Computed values

Si DB with N_2O backbonding near the Si4O5N2/Si(001) interface, 1.9 Å into the amorphous Si4O5N2 from interface 1, total charge 0, reaction: Si• + H2O → Si-OH + H | r2SCAN (remark: one path at one site in one model; an end point may not be fully relaxed; more than one step, with one saddle converged; the path dips below its start; only H's modes are counted; not checked against measurements) | zero-point correction to the forward barrier (with hydrogen): -0.255 eV | zero-point correction to the forward barrier (with deuterium): -0.180 eV | zero-point correction to the reverse barrier (with hydrogen): 0.034 eV | zero-point correction to the reverse barrier (with deuterium): 0.024 eV | zero-point correction to the reaction energy (with hydrogen): -0.289 eV | zero-point correction to the reaction energy (with deuterium): -0.204 eV
the reaction SiH2OC(CH3)(CHC(CH3)(O))* → acac* + SiH2* on Ni(111), acac: acetylacetonate | rev-vdW-DF2 (remark: this method missed its lab check; the saddle has no imaginary mode on a rigid slab) | activation barrier from the adsorbed reactant: 0.61 eV
4H-silicon carbide, W_{Si} center, 4H polytype, charge 0, spin 1, on the quasi-cubic site of Si, about C3v symmetry, nucleus: C with 4 Si at 1.88 to 1.89 Å, 4.88 Å from the atom with the most spin, mean of 3 alike | HSE06 | isotropic ¹³C hyperfine coupling a: 2.04 MHz | axial ¹³C hyperfine coupling b (A∥ = a + 2b): 0.36 MHz | net spin on the atom (in its Voronoi cell): 0.005 electrons | net s spin on the atom (in its PAW sphere): 0.001 electrons | net p spin on the atom (in its PAW sphere): 0.002 electrons
gaseous BH(OiPr)⁺, singlet, cation of: hydrido(isopropoxo)boron | ωB97X-D3(BJ) | B-H distance (center to ligand): 1.175 Å | B-O distance: 1.209 Å | H-B-O angle: 180 degrees
α-cristobalite SiO2(101) surface with 4.9 single silanol groups per nm², C atom (in C4H12N2Si; bonded to 2 H and N) of the adsorbed product of the step O-SiH(NMe2)2* + H → O-SiH(NMe2)(NMeCH2)* + H2 (earlier: SiH(NMe2)3 binds at O-H and loses NMe2 as HNMe2), 0.61 nm⁻² coverage | HSE06 ΔSCF on r2SCAN+rVV10 geometries (remark: its lab check passed, but had no case like this; the product may have lower forms; about the mean of a spin-split line) | core-level C 1s binding energy (from the vacuum level of the adsorbate-free surface, calibrated to one measured line): 290.53 eV
unpassivated Ru(0001) surface, reaction MoOCl4 → MoOCl3* + Cl* (dissociative adsorption), periodic surface cell, 1.01 nm² | RPBE//r2SCAN+rVV10 (remark: not checked against measurements; other bonds change too) | reaction energy (from the separated reactants to the product): -2.80 eV
hydrogen interstitial (H_i) in a-InGaZnO4 quenched at a rate of 270 K/ps, realization no. 6 of the 168-atom cell | HSE06 (remark: a learned potential made the glass; not checked against measurements; the RPA puts such levels lower in energy) | transition level below conduction band (+1/-1, between each charge's most stable site, counting only the hydride at -1): -0.98 eV | transition level below conduction band (+1/-1, between each charge's most stable site): -0.41 eV
gaseous CF3CH2OCF2 | ωB97M-V//ωB97X-D3(BJ) (remark: not checked against measurements) | adiabatic electron affinity: 1.84 eV
wurtzite aluminum nitride (space group P63mc), Cr_{i} center | HSE06 (remark: a lower state may be missing; less sure for a partly filled d or f shell; the host's gap may be too narrow; this method missed its lab check) | transition level above valence band (+3/+2): 1.77 eV | transition level below conduction band (+3/+2): 3.83 eV | transition level above valence band (+2/+1): 2.88 eV | transition level below conduction band (+2/+1): 2.72 eV | transition level above valence band (+1/0): 4.45 eV | transition level below conduction band (+1/0): 1.15 eV
MgO (space group Fm-3m), In on Mg's site, charge +1, no free-carrier scattering, 1e20 defects/cm³ | r2SCAN + T-matrix and Boltzmann transport (remark: this method missed its lab check on dopants that give free carriers; the defect's scattering is probably a little low) | mean phonon-defect scattering rate (2 THz): 1.5 ns⁻¹ | mean phonon-defect scattering rate (3 THz): 11 ns⁻¹ | mean phonon-defect scattering rate (4 THz): 81 ns⁻¹ | mean phonon-defect scattering rate (6 THz): 150 ns⁻¹ | mean phonon-defect scattering rate (8 THz): 58 ns⁻¹ | mean phonon-defect scattering rate (12 THz): 140 ns⁻¹
h-BN (space group P63/mmc), interstitial Ru | DD-RSH-CAM (remark: a lower state may be missing; this method missed its lab check on levels) | emission width at 300 K (hole capture at charge 0): 0.67 eV
amorphous In-Ga-Zn-O (In:Ga:Zn = 1:1:4), O atom (bonded to 1 In and 3 Zn; 3.66 Å from the defect) at an O vacancy holding one H (charge +1; as H on metal; the missing O was bonded to 1 Ga and 2 Zn; nearest metals Zn at 1.9 Å, Ga at 1.9 Å, Zn at 2.3 Å, Zn at 3.5 Å and In at 3.6 Å) | LAK on r2SCAN geometries (remark: such values missed their lab check; a learned potential made the glass; the sign means little, as η is near 1) | quadrupole coupling C_Q of ¹⁷O: 2.25 MHz
gaseous HfF2(NH2), name: amidodifluorohafnium | ωB97X-D3(BJ) | Hf-F distance (center to ligand): 1.920 Å | Hf-N distance: 2.023 Å | F-Hf-F angle: 125 degrees | smallest F-Hf-N angle: 117 degrees | largest F-Hf-N angle: 118 degrees
the reaction SiH3SiH2* → SiH3* + SiH2* on Si-terminated ZrSi2(021) (axes c < a < b) | harmonic transition-state theory on r2SCAN+rVV10//rev-vdW-DF2 (remark: the same calculation in rev-vdW-DF2 missed its lab check on barriers) | log10 of the forward rate constant in s⁻¹ (200 °C): 7.7 | log10 of the forward rate constant in s⁻¹ (300 °C): 8.6 | log10 of the forward rate constant in s⁻¹ (400 °C): 9.2 | log10 of the backward rate constant in s⁻¹ (300 °C, per site at unit coverages): 0.9
amorphous In-Ga-Zn oxide (In:Ga:Zn = 1:1:2), O atom (bonded to 1 In and 2 Ga; 2.69 Å from the defect) at an O vacancy (charge +2; the missing O was bonded to 2 Ga and 1 Zn; nearest metals Ga at 1.7 Å, Zn at 1.9 Å, Ga at 1.9 Å, Zn at 3.3 Å and In at 3.3 Å) | r2SCAN (remark: not checked against measurements; a learned potential made the glass; the structure isn't a minimum in HSE06; includes a lasting rearrangement of the glass; without the cell's charged background, about 0.2 eV higher per unit of positive charge; with the core hole its sign may differ) | initial-state O 1s binding-energy shift (relative to its element's mean in the defect-free film): 0.12 eV | initial-state O 1s binding-energy shift (relative to the same atom without the defect): 0.20 eV
the aqueous cleavage of the Si-O bond of Si(OH)3-OH by HF with H3PO4, 3 further explicit waters, etchant at 1 mol/L, its parts already together, associative path | ωB97M-V/SMD//B3LYP-D4 (remark: this method missed its lab check) | Gibbs energy of the reactant complex relative to the separated reactants (25 °C): 24.6 kJ/mol | Gibbs energy of the first transition state relative to the separated reactants (Si-F forms and H transfer, 25 °C): 57.2 kJ/mol | Gibbs energy of the first intermediate relative to the separated reactants (adduct, 25 °C): 34.1 kJ/mol | Gibbs energy of the second intermediate relative to the separated reactants (adduct, 25 °C): 20.3 kJ/mol | Gibbs energy of the third transition state relative to the separated reactants (Si-O breaks, 25 °C): 25.5 kJ/mol | Gibbs energy of the product complex relative to the separated reactants (25 °C): -1.1 kJ/mol